the NdRh2Si2 (100) surface (I4/mmm) (d_slab = 8.0 Å) was studied in GGA-PBEsol, where its electron work function equals 4.1 eV. Within GGA-PBEsol, Mg4ZnCdO6 (Pm) is found to have a bulk modulus K of 157 GPa. Within r²SCAN, Si_Bi in In3AlAs3Bi (Amm2) (site fraction 1/4) is found to have a length of lattice vector a of 4.248 Å, a unit-cell parameter b of 8.694 Å, a lattice parameter c of 12.37 Å, a ⟨d⟩ from the doped site to its 4 NNs of 2.533 Å and a per-atom volume change ΔV/V_0 of -2.442 %. Within GGA-PBEsol, NiRu (P4/mmm) is found to have a volume per atom of 12 Å³ per atom. Hf3Zr2N5 (Immm) was studied in PET-OMAD-S (machine-learned potential), where its E_form equals -2.0 eV/atom. Within GGA-PBEsol, Ag3Cu2Cl5 (C2/m) is found to have a length of lattice vector a of 13.17 Å, a unit-cell parameter b of 4.107 Å, a lattice parameter c of 8.887 Å, a calculated density of 4.918 g/cc, a nearest-neighbor distance averaged over all atoms of 2.392 Å and a β (conventional cell) of 118.1 deg. CdSnSb2 (R3m) was studied in r²SCAN, where its D(E) averaged from about 0.2 eV below to about 0.2 eV above E_F equals 0.173 states/eV per atom and its average v_F equals 4.494 10⁵ m/s. Nb_V in A15 trivanadium silicide (Pm-3n) (site fraction 1/24) was studied in r²SCAN+rVV10 (remark: doubtful: it includes the strain energy of another functional's geometry), where its energy of substitution equals 0.4 eV. the Ta2NbAl9 (100) surface (C2/m) (d_slab = 12.7 Å) was studied in WC, where its electron work function equals 4.0 eV. Within optB88-vdW, Cd3PbSe4 (Pm-3m) is found to have a bulk modulus K of 55 GPa. Within GGA-PBE, CuTiSn (P63mc) is found to have a volume per atom of 17 Å³ per atom. A neutral Sb-on-S antisite (6-fold site) in a sheet of Sb4S3Te3 (20-atom cell, from the pure elements) was studied in r²SCAN+D3(BJ) (remark: doubtful: it includes the strain energy of another functional's geometry), where its formation energy equals 1.5 eV. Hg2PBr (R3m) was studied in PBE+D4 (remark: without LO-TO splitting), where its maximum zone-center phonon frequency (no LO-TO splitting) equals 288 cm-1. Within r²SCAN, Cl substituting for Te in ZnTe (R3m) (under +2% of biaxial strain in the (111) plane, 25% Cl) is found to have a theoretical width of the largest electronic gap close to E_F of 1.038 eV and a theoretical E_LUMO − E_HOMO of 0.000 eV. When undoped ZnTe (F-43m) is measured, the band gap is 2.26 eV (bulk). Within GLLB-SC, the GaAl2As3 (11-20) surface (P3m1) (d_slab = 8.0 Å) is found to have a theoretical energy gap of 2.1 eV. Within PET-OMat-S (machine-learned potential), Y3Ti5CdSi6 (P31m) is found to have a bulk modulus K of 82 GPa. the FeNiB2 (100) surface (Pmn21) (d_slab = 4.6 Å) was studied in GGA-PBE (remark: doubtful), where its electron work function equals 5.1 eV. The (010) surface of Ta2S5 (Pmmn) (7.3 Å film) was studied in GGA-PBEsol, where its ionization potential equals 5.4 eV. the ilmenite-type magnesium metagermanate (11-20) surface (d_slab = 4.9 Å) was studied in DFT-LDA, where its electron affinity (EA) equals 4.4 eV. A (11-20) film of In2SbBi (parent-cubic {110} orientation, thickness of about 7 Å, with replacement of the outermost bismuth by arsenic) was studied in DFT-LDA, where its theoretical E_g (direct) equals 0.406 eV. Li substituting for Na in NaHF2 (R-3m) (1 in 8) was studied in GGA-PBEsol, where its energy of substitution equals -0.2 eV. Neutral N_C in Ti2CN (R-3m) (pure-element reservoirs, 28-atom supercell) was studied in DFT-LDA (remark: doubtful: it includes the strain energy of another functional's geometry), where its formation energy equals -2.6 eV. Within HSE06@PBE, Sb_Mg in MgZnSiO4 (Imma) (site fraction 1/4) is found to have a theoretical E_LUMO − E_HOMO of 1.308 eV, a net spin magnetic moment per cell of 1 μB and a largest local magnetic moment (spin contribution) of 0.241 μB. Within GGA-PBE, the vacancy-ordered double perovskite rubidium hexachlorotitanate (111) surface (Fm-3m) (d_slab = 11.8 Å) is found to have an electron affinity (EA) of 4.5 eV. Within GGA-PBE, W_Mo (next to 5 Ge and 4 Si) in MoGeSi (Pmn21) (25% W substitution) is found to have a D(E) averaged from about 0.4 eV below to about 0.4 eV above E_F of 0.121 states/eV per atom. W_V (8-fold site) in D88 pentavanadium trisilicide (site fraction 1/20) was studied in r²SCAN (remark: doubtful), where its net spin magnetic moment per cell equals 8.098 μB. Within PET-OMat-S (machine-learned potential), PtAu3Ag (P1) is found to have a volume per atom of 17 Å³ per atom. the c-boron arsenide (110) surface (d_slab = 13.5 Å) was studied in PBE+D3(BJ) (remark: doubtful: it includes the strain energy of another functional's geometry), where its γ_surf equals 1.9 J/m². Within GGA-PBE, the PbSnTe2 (110) surface (P4/mmm) (d_slab = 19.4 Å) (remark: doubtful) is found to have a γ_surf of 0.0 J/m². Within GGA-PBEsol, the alpha-LiSiNO (100) surface (d_slab = 7.8 Å) is found to have a theoretical energy gap of 3.6 eV. Within GGA-PBEsol, the dicalcium nitride (11-20) surface (R-3m) (d_slab = 5.3 Å) is found to have a nearest-neighbor distance averaged over all atoms of 2.229 Å, a geometric slab thickness excluding atomic radii of 3.470 Å and a shortest interatomic distance of 2.176 Å. Within revPBE+D3(BJ), the cadmium(II) oxide (001) surface (Fm-3m) (d_slab = 7.0 Å) (remark: doubtful: it includes the strain energy of another functional's geometry) is found to have a γ_surf of 0.9 J/m². As measured, CdO (Fm-3m) has a mean surface energy of 0.5 J/m² (rough surface enthalpy from heat of dissolution of powder, heat of solution calorimetry).